Calculations on monoclinic Y₄GaTe₂S (space group P2/m, no. 10) with r2SCAN+rVV10 (remark: metallic, and in good metals electrons carry most of the heat) yield a bulk over shear modulus of 1.66, a longitudinal sound speed of 4.69 km/s, a transverse sound speed of 2.71 km/s, a mean sound speed of 3.01 km/s, a Debye temperature of 302 K and a minimum lattice thermal conductivity of 0.64 W/(m K). With r2SCAN meta-GGA, we obtain for Sc4Cu3Zn (space group Pmmm) (remark: metallic, and in good metals electrons carry most of the heat) a bulk over shear modulus of 2.00, a longitudinal sound speed of 5.42 km/s, a transverse sound speed of 2.97 km/s, a mean sound speed of 3.31 km/s, a Debye temperature of 381 K and a minimum lattice thermal conductivity of 0.94 W/(m K). Calculations on tetragonal Ca₂Au₂Pb (space group P4/mbm, no. 127) with r2SCAN meta-GGA (remark: metallic, and in good metals electrons carry most of the heat) yield a bulk over shear modulus of 2.43, a longitudinal sound speed of 3.05 km/s, a transverse sound speed of 1.57 km/s, a mean sound speed of 1.76 km/s, a Debye temperature of 180 K and a minimum lattice thermal conductivity of 0.40 W/(m K). With r2SCAN+rVV10, we obtain for triclinic C₁₀H₁₄B₂Cl₄N₂O₄Pt (space group P1̄, no. 2) a bulk over shear modulus of 2.84, a longitudinal sound speed of 3.27 km/s, a transverse sound speed of 1.60 km/s, a mean sound speed of 1.80 km/s, a Debye temperature of 240 K and a minimum lattice thermal conductivity of 0.72 W/(m K). With r2SCAN meta-GGA, we obtain for monoclinic MnTa₂Se₄ (space group C2/m, no. 12) (remark: metallic, and in good metals electrons carry most of the heat) a bulk over shear modulus of 1.90, a longitudinal sound speed of 4.01 km/s, a transverse sound speed of 2.23 km/s, a mean sound speed of 2.48 km/s, a Debye temperature of 271 K and a minimum lattice thermal conductivity of 0.63 W/(m K). With r2SCAN meta-GGA, we obtain for tetragonal Sr₃Mg₂ (space group P4/mmm, no. 123) (remark: metallic, and in good metals electrons carry most of the heat) a bulk over shear modulus of 1.61, a longitudinal sound speed of 3.57 km/s, a transverse sound speed of 2.08 km/s, a mean sound speed of 2.31 km/s, a Debye temperature of 200 K and a minimum lattice thermal conductivity of 0.36 W/(m K). With r2SCAN meta-GGA, we obtain for tetragonal ordered Sr₀.₈Ca₀.₂Mg (space group P4/mmm, no. 123) (remark: metallic, and in good metals electrons carry most of the heat) a bulk over shear modulus of 1.64, a longitudinal sound speed of 4.05 km/s, a transverse sound speed of 2.35 km/s, a mean sound speed of 2.61 km/s, a Debye temperature of 235 K and a minimum lattice thermal conductivity of 0.45 W/(m K). With r2SCAN meta-GGA, we obtain for hexagonal Y₃Pt₂CuIn₃ (space group P6̄2m, no. 189) (remark: metallic, and in good metals electrons carry most of the heat) a bulk over shear modulus of 2.26, a longitudinal sound speed of 4.16 km/s, a transverse sound speed of 2.20 km/s, a mean sound speed of 2.45 km/s, a Debye temperature of 264 K and a minimum lattice thermal conductivity of 0.62 W/(m K). Calculations on monoclinic La₄Co₄Ga (space group C2/m, no. 12) with r2SCAN meta-GGA (remark: metallic, and in good metals electrons carry most of the heat) yield a bulk over shear modulus of 3.84, a longitudinal sound speed of 3.19 km/s, a transverse sound speed of 1.40 km/s, a mean sound speed of 1.58 km/s, a Debye temperature of 168 K and a minimum lattice thermal conductivity of 0.42 W/(m K). With r2SCAN meta-GGA, we obtain for La2NiN3 (space group Immm) (remark: metallic, and in good metals electrons carry most of the heat) a bulk over shear modulus of 1.88, a longitudinal sound speed of 6.12 km/s, a transverse sound speed of 3.41 km/s, a mean sound speed of 3.80 km/s, a Debye temperature of 461 K and a minimum lattice thermal conductivity of 1.2 W/(m K). Calculations on tetragonal GaCrSbO₆ (space group P4₂nm, no. 102) with r2SCAN+U yield a bulk over shear modulus of 2.35, a longitudinal sound speed of 7.70 km/s, a transverse sound speed of 4.01 km/s, a mean sound speed of 4.49 km/s, a Debye temperature of 614 K and a minimum lattice thermal conductivity of 1.8 W/(m K). With r2SCAN meta-GGA, we obtain for Y2Ni16Ga (space group R3m) (remark: metallic, and in good metals electrons carry most of the heat) a bulk over shear modulus of 2.13, a longitudinal sound speed of 5.74 km/s, a transverse sound speed of 3.08 km/s, a mean sound speed of 3.44 km/s, a Debye temperature of 443 K and a minimum lattice thermal conductivity of 1.2 W/(m K). With r2SCAN meta-GGA, we obtain for hexagonal Sc₁₀Bi₃Te₃ (space group P6̄2m, no. 189) (remark: metallic, and in good metals electrons carry most of the heat) a bulk over shear modulus of 2.07, a longitudinal sound speed of 4.31 km/s, a transverse sound speed of 2.34 km/s, a mean sound speed of 2.61 km/s, a Debye temperature of 271 K and a minimum lattice thermal conductivity of 0.61 W/(m K). With r2SCAN meta-GGA, we obtain for Th2Ni17-type Ti₂Be₁₇ (remark: metallic, and in good metals electrons carry most of the heat) a bulk over shear modulus of 0.83, a longitudinal sound speed of 11.7 km/s, a transverse sound speed of 7.96 km/s, a mean sound speed of 8.68 km/s, a Debye temperature of 1253 K and a minimum lattice thermal conductivity of 3.6 W/(m K). With r2SCAN+rVV10, we obtain for monoclinic MgPSe₂S (space group C2/m, no. 12) a bulk over shear modulus of 1.67, a longitudinal sound speed of 3.85 km/s, a transverse sound speed of 2.22 km/s, a mean sound speed of 2.47 km/s, a Debye temperature of 258 K and a minimum lattice thermal conductivity of 0.57 W/(m K). Calculations on Ag8Te (space group I4/mmm) with r2SCAN meta-GGA (remark: metallic, and in good metals electrons carry most of the heat) yield a bulk over shear modulus of 4.01, a longitudinal sound speed of 3.46 km/s, a transverse sound speed of 1.50 km/s, a mean sound speed of 1.69 km/s, a Debye temperature of 190 K and a minimum lattice thermal conductivity of 0.51 W/(m K). Calculations on monoclinic Sc₃Cu₂Al₄ (space group C2/m, no. 12) with r2SCAN meta-GGA (remark: metallic, and in good metals electrons carry most of the heat) yield a bulk over shear modulus of 1.46, a longitudinal sound speed of 6.68 km/s, a transverse sound speed of 4.00 km/s, a mean sound speed of 4.42 km/s, a Debye temperature of 508 K and a minimum lattice thermal conductivity of 1.2 W/(m K). With r2SCAN meta-GGA, we obtain for ZrTi2Ni3PdAs4 (space group Pm) (remark: metallic, and in good metals electrons carry most of the heat) a bulk over shear modulus of 2.24, a longitudinal sound speed of 5.58 km/s, a transverse sound speed of 2.95 km/s, a mean sound speed of 3.30 km/s, a Debye temperature of 393 K and a minimum lattice thermal conductivity of 1.0 W/(m K). With r2SCAN meta-GGA, we obtain for tetragonal CaCu₉Sn₄ (space group I4/mcm, no. 140) (remark: metallic, and in good metals electrons carry most of the heat) a bulk over shear modulus of 2.16, a longitudinal sound speed of 4.63 km/s, a transverse sound speed of 2.48 km/s, a mean sound speed of 2.77 km/s, a Debye temperature of 326 K and a minimum lattice thermal conductivity of 0.83 W/(m K). Calculations on monoclinic Y₈PdCu₂ (space group C2/m, no. 12) with r2SCAN meta-GGA (remark: metallic, and in good metals electrons carry most of the heat) yield a bulk over shear modulus of 2.78, a longitudinal sound speed of 3.80 km/s, a transverse sound speed of 1.87 km/s, a mean sound speed of 2.10 km/s, a Debye temperature of 211 K and a minimum lattice thermal conductivity of 0.47 W/(m K). Experiment gives Bi2O3 (α, P21/c) a Debye temperature of 316 K. Calculations on monoclinic bismuth(III) oxide (space group P2₁/c, no. 14) with r2SCAN meta-GGA yield a bulk over shear modulus of 1.43, a longitudinal sound speed of 2.80 km/s, a transverse sound speed of 1.68 km/s, a mean sound speed of 1.86 km/s, a Debye temperature of 216 K and a minimum lattice thermal conductivity of 0.52 W/(m K). Calculations on tetragonal BaLa₂ZnO₅ (space group I4/mcm, no. 140) with r2SCAN meta-GGA yield a bulk over shear modulus of 1.99, a longitudinal sound speed of 5.41 km/s, a transverse sound speed of 2.97 km/s, a mean sound speed of 3.31 km/s, a Debye temperature of 396 K and a minimum lattice thermal conductivity of 1.0 W/(m K). With r2SCAN meta-GGA, we obtain for monoclinic Gd(SO₄)(OH) (space group P2₁/c, no. 14) a bulk over shear modulus of 2.53, a longitudinal sound speed of 5.24 km/s, a transverse sound speed of 2.67 km/s, a mean sound speed of 2.99 km/s, a Debye temperature of 400 K and a minimum lattice thermal conductivity of 1.2 W/(m K). Calculations on tetragonal LaSeS (space group I4/mmm, no. 139) with r2SCAN meta-GGA (remark: metallic, and in good metals electrons carry most of the heat) yield a bulk over shear modulus of 2.02, a longitudinal sound speed of 4.75 km/s, a transverse sound speed of 2.59 km/s, a mean sound speed of 2.89 km/s, a Debye temperature of 298 K and a minimum lattice thermal conductivity of 0.66 W/(m K).